First-principles data

Tl2Ga2Se3Te (R3m), +2.4% biaxial strain in the (0001) plane, other dimensions held by r2SCAN+D3(BJ) -> nearest-neighbor distance averaged over all atoms 2.627 Å, d_min(Tl–first shell) 2.716 Å, maximum distance from Tl to its first-shell neighbors 2.849 Å
Ta2Pd (P4/nmm, #129), +0.75% shear deformation between [001] and [100] by DFT-r2SCAN -> nearest-neighbor distance averaged over all atoms 2.744 Å, d_min(Ta–first shell) 2.708 Å, maximum distance from Ta to its first-shell neighbors 3.296 Å
Mg3Zn3S2Se4 (Cm), on the lattice of Cd3Zn3S2Se4 by DFT-r2SCAN -> nearest-neighbor distance averaged over all atoms 2.460 Å, mean bond length between the Mg site and its 4 nearest neighbours 2.551 Å
Ba2MgCrO6 (I4/mmm), on the lattice of Sr2MgCrO6 by DFT-PBEsol -> nearest-neighbor distance averaged over all atoms 2.015 Å, mean bond length between the Ba site and its 12 nearest neighbours 2.721 Å
Sr2CaRuO6 (I4/m, #87) by DFT-PBEsol (remark: doubtful) -> nearest-neighbor distance averaged over all atoms 2.070 Å
YGe3 (Cmcm), +2.4% biaxial strain in the (010) plane, other dimensions held by DFT-PBEsol -> nearest-neighbor distance averaged over all atoms 2.636 Å, d_min(Y–first shell) 2.980 Å, maximum distance from Y to its first-shell neighbors 3.244 Å
Sc6WO12 (R-3, #148), +3.6% shear deformation between [1-100] and [0001] by DFT-HSE06 -> nearest-neighbor distance averaged over all atoms 1.989 Å, d_min(O–first shell) 1.900 Å, maximum distance from O to its first-shell neighbors 2.226 Å
Sr4Se2BrCl3 (Cm), on the lattice of Sr4Te2BrCl3 by DFT-r2SCAN -> nearest-neighbor distance averaged over all atoms 3.051 Å, mean bond length between the Se site and its 6 nearest neighbours 3.295 Å
ZnSnTeO6 (P312), on the lattice of CdSnTeO6 by DFT-r2SCAN -> nearest-neighbor distance averaged over all atoms 2.010 Å, mean bond length between the Zn site and its 6 nearest neighbours 2.295 Å
SrLa2Hg3 (P4/mmm), +3% shear strain between [100] and [001] by DFT-r2SCAN -> nearest-neighbor distance averaged over all atoms 3.344 Å, d_min(La–first shell) 3.321 Å, maximum distance from La to its first-shell neighbors 3.405 Å
Ba4CaSe5 (R-3m, #166), +3.38% shear deformation between [0001] and [1-100] by DFT-PBEsol -> nearest-neighbor distance averaged over all atoms 3.138 Å, d_min(Se–first shell) 2.991 Å, maximum distance from Se to its first-shell neighbors 3.276 Å
In3AlP4 (R3m), +1.5% shear strain between [11-20] and [0001] by DFT-PBEsol -> nearest-neighbor distance averaged over all atoms 2.469 Å, d_min(P–first shell) 2.358 Å, maximum distance from P to its first-shell neighbors 2.556 Å
Cd3ZnSTe3 (R3m, #160), +3% equibiaxial strain in (11-20), other strain components zero by DFT-HSE06 -> nearest-neighbor distance averaged over all atoms 2.716 Å, d_min(S–first shell) 2.593 Å, maximum distance from S to its first-shell neighbors 2.745 Å
Hf4AsGeN2 (P-6m2, #187), using the Hf4AuGeN2 cell parameters by DFT-r2SCAN -> nearest-neighbor distance averaged over all atoms 2.410 Å, mean bond length between the As site and its 12 nearest neighbours 2.992 Å
HfVF6 (Fm-3m, #225), using the HfNbF6 cell parameters by DFT-r2SCAN -> nearest-neighbor distance averaged over all atoms 2.037 Å, mean bond length between the V site and its 6 nearest neighbours 2.131 Å
D019 Mn3Ge, +2.4% equibiaxial strain in (0001), other strain components zero by DFT-r2SCAN -> nearest-neighbor distance averaged over all atoms 2.709 Å, d_min(Mn–first shell) 2.709 Å, maximum distance from Mn to its first-shell neighbors 2.827 Å
SnSH2 (Cm, #8), using the GeSH2 cell parameters by rVV10 -> nearest-neighbor distance averaged over all atoms 1.662 Å, mean bond length between the Sn site and its 3 nearest neighbours 2.573 Å
OsSi4P4 (P1), +3% uniaxial strain along [010], other dimensions held by DFT-r2SCAN -> nearest-neighbor distance averaged over all atoms 2.291 Å, d_min(P–first shell) 2.249 Å, maximum distance from P to its first-shell neighbors 2.507 Å
HfTiSe4 (C2/m), on the lattice of HfSnSe4 by r2SCAN+rVV10 -> nearest-neighbor distance averaged over all atoms 2.625 Å, mean bond length between the Ti site and its 6 nearest neighbours 2.614 Å
VWO5 (Amm2, #38), using the RuWO5 cell parameters by DFT-r2SCAN -> nearest-neighbor distance averaged over all atoms 1.883 Å, mean bond length between the V site and its 6 nearest neighbours 1.965 Å
Ga2Te5 (I4/m), +2.4% uniaxial strain along [001], other dimensions held by DFT-r2SCAN -> nearest-neighbor distance averaged over all atoms 2.718 Å, d_min(Te–first shell) 2.664 Å, maximum distance from Te to its first-shell neighbors 3.042 Å
TaAgCo4 (F-43m, #216), using the TaRhCo4 cell parameters by DFT-PBEsol -> nearest-neighbor distance averaged over all atoms 2.461 Å, mean bond length between the Ag site and its 16 nearest neighbours 2.761 Å
AlN (Fm-3m), +1.2% shear strain between [110] and [001] by DFT-r2SCAN -> nearest-neighbor distance averaged over all atoms 2.017 Å, d_min(N–first shell) 2.017 Å, maximum distance from N to its first-shell neighbors 2.017 Å
CaCu2SiS4 (I-42m, #121), under uniaxial strain of +1.6% in the [100] direction, other dimensions fixed by DFT-r2SCAN -> nearest-neighbor distance averaged over all atoms 2.267 Å, d_min(Si–first shell) 2.134 Å, maximum distance from Si to its first-shell neighbors 2.134 Å